First-principles data

When a C atom (in C9H24HfN3O3; bonded to 3 H and N; one of 3 alike) of the adsorbed product of the step O-Hf(NEtMe)3* + O3 → O-Hf(NEtMe)2(NMeCHMe-OOOH)* (earlier: Hf(NEtMe)4 binds at O-H and loses NEtMe as HNEtMe) on hydroxylated monoclinic HfO2(-111), with 2.3 terminal OH and 2.3 bridging OH per nm² (coverage 0.76 per nm²) is calculated with PBEsol ΔSCF on r2SCAN+rVV10 geometries (remark: its lab check passed, but had no case like this; the product may have lower forms), the core-level C 1s binding energy (from the vacuum level of the adsorbate-free surface, calibrated to one measured line) is 290.76 eV. We ran HSE06 ΔSCF on r2SCAN+rVV10 geometries on a C atom (in C7H9Ru; bonded to H, 2 C and Ru; one of 4 alike) of the adsorbed product of the step N-H* + Ru(EtCp)2 → N-Ru(EtCp)* + EtCpH on NH₂/NH-terminated β-Si₃N₄(0001) with 6.0 NH₂ nm⁻² and 6.0 NH nm⁻² (surface concentration Γ = 0.67 nm⁻²) (remark: its lab check passed, but had no case like this; the product may have lower forms) and found that its core-level C 1s binding energy (from the vacuum level of the adsorbate-free surface, calibrated to one measured line) is 288.77 eV. We ran HSE06 ΔSCF on r2SCAN+rVV10 geometries on a C atom (bonded to 3 H and C; 0.5 Å above the adsorbate-free surface's top heavy atom; one of 3 alike) of intact adsorbed Si(OEt)4 on bare a-InGaZnO₄ surface (surface concentration Γ = 0.86 nm⁻²) (remark: its lab check passed, but had no case like this; one small patch, and a learned potential made the glass; at best metastable, as a reacted form is lower) and found that its core-level C 1s binding energy (from the vacuum level of the adsorbate-free surface, calibrated to one measured line) is 290.26 eV. When a C atom (bonded to 3 H and S) of intact adsorbed MeSH on bare TiN(100) (coverage 0.86 per nm²) is calculated with RPBE ΔSCF on r2SCAN+rVV10 geometries (remark: its lab check passed, but had no case like this), the core-level C 1s binding energy (from the Fermi level, calibrated to one measured line) is 286.28 eV. We ran r2SCAN ΔSCF on r2SCAN+rVV10 geometries on a C atom (in a molecule with no bond to the surface; bonded to 3 H and C; one of 2 alike) of intact adsorbed SiMe3(NEt2) on low-cristobalite SiO₂ (101) facet terminated by single silanols at 4.9/nm² (surface concentration Γ = 0.61 nm⁻²) (remark: its lab check passed, but had no case like this) and found that its core-level C 1s binding energy (from the vacuum level of the adsorbate-free surface, calibrated to one measured line) is 290.20 eV. When a C atom (bonded to H, C and N, and to Ta of the surface; one of 2 alike) of intact adsorbed pyridine on clean (100) facet of the cubic polymorph of TaN (distorted structure) (surface concentration Γ = 0.65 nm⁻²) is calculated with PBEsol ΔSCF on r2SCAN+rVV10 geometries (remark: its lab check passed, but had no case like this; the thin slab distorts; the surface is metastable, as it has a lower form; the slab is probably too thin, so it may be 0.4 eV off), the core-level C 1s binding energy (from the Fermi level, calibrated to one measured line) is 285.33 eV. We ran HSE06 ΔSCF on r2SCAN+rVV10 geometries on a C atom (in C4H10Al; bonded to 3 H and C; one of 2 alike) of the adsorbed product of the step O-H* + AlEt3 → O-AlEt2* + C2H6 on hydroxyl-terminated α-Al₂O₃(0001) at a bridging OH coverage of 15.3 nm⁻² (surface concentration Γ = 0.73 nm⁻²) (remark: its lab check passed, but had no case like this; the product may have lower forms) and found that its core-level C 1s binding energy (from the vacuum level of the adsorbate-free surface, calibrated to one measured line) is 288.78 eV. When a C atom (bonded to H, C and N; one of 2 alike) of intact adsorbed 1,3-dimethylimidazol-2-ylidene on Ru(0001) slab with H adatoms in threefold fcc sites at full monolayer coverage (surface concentration Γ = 0.99 nm⁻²) is calculated with RPBE ΔSCF on r2SCAN+rVV10 geometries (remark: its lab check passed, but had no case like this; at best metastable, as a reacted form is lower; the hole is probably overscreened in this small cell; a charge-transfer final state, so the main line may lie higher), the core-level C 1s binding energy (from the Fermi level, calibrated to one measured line) is 285.87 eV. When a C atom (in C5O5W; bonded to O and W, and to 3 W of the surface; C-O 1.29 Å, C-W 2.12 Å, C-surface W 2.22 to 2.43 Å) of reacted W(CO)6 (split into C5O5W (on W) and CO (on W)) on clean W(110) surface (surface concentration Γ = 0.88 nm⁻²) is calculated with PBEsol ΔSCF on r2SCAN+rVV10 geometries (remark: its lab check passed, but had no case like this; other products may be lower), the core-level C 1s binding energy (from the Fermi level, calibrated to one measured line) is 285.02 eV. When a C atom (bonded to H and 2 C; one of 3 alike) of intact adsorbed pyridine on p(2×2)-O/Ir(111) (0.25 ML, fcc hollow) (surface concentration Γ = 0.98 nm⁻²) is calculated with PBEsol ΔSCF on r2SCAN+rVV10 geometries (remark: its lab check passed, but had no case like this; at best metastable, as a reacted form is lower), the core-level C 1s binding energy (from the Fermi level, calibrated to one measured line) is 284.68 eV. We ran PBEsol ΔSCF on r2SCAN+rVV10 geometries on a C atom (in C2H5S; bonded to 2 H, C and S) of reacted EtSH (split into C2H5S (on Ga) and H (on N)) on bare GaN (10-10) substrate (surface concentration Γ = 1.01 nm⁻²) (remark: its lab check passed, but had no case like this; other products may be lower) and found that its core-level C 1s binding energy (from the vacuum level of the adsorbate-free surface, calibrated to one measured line) is 289.82 eV. We ran RPBE ΔSCF on r2SCAN+rVV10 geometries on a C atom (in C8H12Pt; bonded to H and 2 C, and to Ru of the surface; C-C 1.46 to 1.47 Å, C-surface Ru 2.16 Å) of reacted Pt(MeCp)Me3 (split into C8H12Pt (on Al and Ru), CH3 (on Al and Ru) and H (on Ru)) on bare RuAl (110) substrate (surface concentration Γ = 1.00 nm⁻²) (remark: its lab check passed, but had no case like this; other products may be lower) and found that its core-level C 1s binding energy (from the Fermi level, calibrated to one measured line) is 284.43 eV.